Q: What does DFT-r2SCAN give for Zn migration by the vacancy mechanism in In2O3 (Ia-3) (bixbyite, on In's site, paired with a vacancy of In, charge -4) (remark: The guest and the vacancy have formal charges of one sign, so they may repel, and be kept together only by the definition)?
A: The three-dimensional migration energy is 1.98 eV and the highest transition state energy for dopant hopping is 1.44 eV.

Q: What does DFT-HSE06 give for migration of the Al_Ga–V_Ga pair in β-Ga2O3 (q = -3) (remark: r2SCAN's barrier changed by -0.31 eV from the smaller supercell to the larger, so it may not be converged in the cell's size; r2SCAN's value in the smaller cell, where this and the later corrections are taken, differs from the larger cell's by 0.31 eV; this method missed its lab check)?
A: The migration energy along the [0 1 0] direction is 2.27 eV.

Task: estimate the DFT-r2SCAN result for Be_i diffusion in zinc blende ZnS (F-43m) (q = +2).
Answer: three-dimensional migration energy 1.29 eV

Task: estimate the DFT-HSE06 result for Co_i diffusion in garnet Y3Al5O12 (q = +3, unpaired electrons: 4) (remark: this method missed its lab check).
Answer: three-dimensional diffusion barrier 0.98 eV

Task: estimate the RPA+ on HSE06's orbitals result for F_i diffusion in rutile GeO2 (q = -1) (remark: this method missed its lab check).
Answer: migration energy along the [0 0 1] direction 0.07 eV

Q: What does RPA+ on r2SCAN's orbitals give for Sn_i diffusion in zinc blende BAs (q = 0) (remark: this method missed its lab check)?
A: The three-dimensional diffusion barrier is 2.71 eV.

Task: estimate the RPA+ on r2SCAN's orbitals result for Au_i diffusion in diamond-cubic Ge (q = +1).
Answer: three-dimensional diffusion barrier 0.19 eV

Q: What does DFT-HSE06 give for Pd_i diffusion in tetragonal SnO (P4/nmm) (q = 0)?
A: The barrier to migration along the (0 0 1) plane is 0.63 eV.

Task: estimate the DFT-HSE06 result for Co_i diffusion in zinc blende GaP (F-43m) (q = +1, unpaired electrons: 2).
Answer: three-dimensional migration energy 0.67 eV

Q: What does DFT-HSE06 give for As_i diffusion in 4H-SiC (P63mc) (q = +3)?
A: The barrier to migration along the (0 0 1) plane is 2.10 eV.

Task: estimate the DFT-HSE06 result for Be_i diffusion in zinc blende ZnTe (q = +2) (remark: this method missed its lab check).
Answer: three-dimensional diffusion barrier 0.82 eV

Q: What does CCSD(T) embedded in RPA+ give for N migration by the vacancy mechanism in HfSiO4 (zircon-type, on O's site, paired with a vacancy of O, charge +1) (remark: In r2SCAN a form with the empty site further from the guest, or the host further rearranged, lies up to 0.4 eV below the lowest compact form; this method missed its lab check)?
A: The migration energy along the [1 0 0] direction is 2.25 eV.

Q: What does CCSD(T) embedded in RPA+ give for migration of the O vacancy in rhombohedral LiTaO3 (q = +2) (remark: not checked against measurements)?
A: The 2NN hop barrier (d = 2.79 Å) is 1.24 eV.

Q: What does DFT-r2SCAN give for In_i diffusion in rhombohedral LaAlO3 (R-3c) (q = +3) (remark: The lowest form distorts the whole of the smaller supercell, so paths through it had only the larger one's lighter search)?
A: The three-dimensional migration energy is 1.32 eV.

Q: What does DFT-r2SCAN give for Cl migration by the interstitial mechanism in AlN (P63mc) (wurtzite, charge -1) (remark: r2SCAN's barrier changed by +0.32 eV from the smaller supercell to the larger, so it may not be converged in the cell's size)?
A: The barrier to migration along the (0 0 1) plane is 1.12 eV and the upper-bound estimate of the three-dimensional migration energy barrier is 2.23 eV.

Q: What does HSE06 on a learned potential's paths give for Ca migration by the vacancy mechanism in antiperovskite Ca3BiN (Pm-3m) (charge: 2, path: the easiest)?
A: The barrier height for migration is 0.90 eV.